{"compound": "TiAg₄Te₄", "space_group": "I-42m", "method": "DFT-r2SCAN", "volume [Å³/atom]": 29.5}
{"compound": "Ti4GaC2P", "space_group": "P-6m2", "method": "DFT-r2SCAN", "volume [Å³/atom]": 13.1}